Simulation summary

Ge₂CO₆ (C222, no. 21), under 2.5 GPa by DFT-r2SCAN (remark: doubtful) => hole mass (harmonic mean over directions) 3.170 m_e
FeTaS₄ (P6̄m2, no. 187), +1.5% (0001) biaxial strain by PBE+D3(BJ) => net magnetic moment 0.25 μB per atom
ScSbO3 (R3m) by MACE-MPA-0 (machine-learned potential) => formation energy -2.55 eV per atom
ordered GaP₀.₄As₀.₆ (Imm2, no. 44), uniaxial strain ∥ [010]: -1% by PET-OMAD-S (machine-learned potential) => energy relative to the unstrained cell 0.735 meV/atom, uniaxial stress, positive in tension -1.092 GPa
W2N (P42/mnm), on the lattice of Ti2N by DFT-PBE => density of states within about 0.2 eV of the Fermi level 0.567 states/eV per atom
CuIn₅Se₈ (F4̄3m, no. 216) by r²SCAN+D4 => density of states within about 0.4 eV of the Fermi level 0.269 states/eV per atom
K₂SeBr₆ (Fm3̄m, no. 225) by PBE0@PBE => calculated smallest direct gap 3.700 eV
SrLa4HgSe8 (I-4) by DFT-PBE => volume 27.4 Å³ per atom